DFT results

reaction Ni(CH$_{2}$CHCH$_{2}$)$_{2}$* → Ni(CH$_{2}$CHCH$_{2}$)* + CH$_{2}$CHCH$_{2}$* on Ni/Si-terminated NiSi(111) precovered with 2.6 N(CH$_{3}$)$_{2}$ per nm², 1.16 nm² cell by harmonic transition-state theory on RPBE//rev-vdW-DF2 (remark: the layer rearranges into a higher form than its reference, and a lower one may exist; no saddle was found on the path; may be too fast, as any rise to the separated fragments isn't counted; the reactant is unbound in this method, so this means little) => log10 of the forward rate constant in s⁻¹ (200 °C) 8.3, log10 of the forward rate constant in s⁻¹ (300 °C) 9.1, log10 of the forward rate constant in s⁻¹ (400 °C) 9.7